crystal	case	theory	remark	result
borophosphosilicate glass (Si28B6P4O75, B:P:Si = 3:2:14)	reaction P-O + CH3OH → P-OCH3 + H-O of one molecule with one P-O bond, lowest value found among bonds of this type	r2SCAN on r2SCAN+rVV10 geometries	the same calculation in r2SCAN+rVV10 missed its lab check on reaction energies; the glass is a bond-switching model	overall reaction energy from the free gas molecule and guest-free glass to the product (negative if downhill) -0.44 eV
C-type lanthana	palladium interstitial defect	DD-RSH-CAM	-	nearest-neighbour distance d_NN of Pd (neighbour: O), charge +4 2.02 angstrom; nearest-neighbour distance d_NN of Pd (neighbour: O), charge +2 2.06 angstrom; nearest-neighbour distance d_NN of Pd (neighbour: O), charge +1 2.32 angstrom; nearest-neighbour distance d_NN of Pd (neighbour: O), charge 0 2.05 angstrom; nearest-neighbour distance d_NN of Pd (neighbour: La), charge -3 2.70 angstrom; nearest-neighbour distance d_NN of Pd (neighbour: La), charge -4 2.70 angstrom
SiO2 (amorphous, 1.4 free OH/nm²)	one impact of a neutral 5 eV F atom, incident along the normal, aimed at a point 0.1 Å from the highest Si atom, on a line that passes 1.28 Å from O at the top and 1.96 Å from H 0.1 Å above the top, slab at 0 K	PBEsol on r2SCAN geometries	not checked against measurements; one trajectory, not a mean; a learned potential made the glass	residual energy change of the relaxed slab with the F and everything it emitted, at rest, versus the pristine slab and the isolated projectile -1.16 eV
In-Zn-O in the amorphous phase (In:Zn at. ratio 1:5)	In atom (bonded to 6 O at 2.09 to 2.44 Å), melt-quench model no. 6, without defects	r2SCAN with semicore states	such values missed their lab check, which had only other elements; a learned potential made the glass	¹¹⁵In C_Q 158 MHz